DFT results

With PBEsol+D3(BJ), we obtain for an orthorhombic ordered Ge0.5Si0.5O2(010) slab (space group #65) (film 12.3 angstroms in thickness) an electron affinity of 5.54 eV.

Calculations on the (111) surface of PbF2 (space group Fm-3m) (6.8 Å film) with HSE06@PBE yield an electron affinity of 1.81 eV.

Calculations on an α-cristobalite silicon(IV) oxide(001) slab (space group #92) (film 7.1 angstroms in thickness) with HSE06@PBE yield an electron affinity of 4.07 eV. Measurements on SiO2 (phase not stated) find an electron affinity of 0.9 eV.

With PBEsol+D3(BJ), we obtain for the (11-20) surface of MgZn3S2Se2 (space group P3m1) (10.0 Å film) an electron affinity of 3.60 eV.

With LDA, we obtain for a tetragonal calcium dicarbide(001) slab (space group #139) (film 6.3 angstroms in thickness) an electron affinity of 3.98 eV.

With HSE06@PBE, we obtain for an alpha-zinc(II) chloride(110) slab (film 9.7 angstroms in thickness) an electron affinity of 3.47 eV.

With LDA, we obtain for a cubic aluminum monophosphide(110) slab (film 9.7 angstroms in thickness) an electron affinity of 4.94 eV.

Calculations on the (010) surface of GaAlAs2 (space group Cm) (8.0 Å film) with HSE06@PBE yield an electron affinity of 3.86 eV.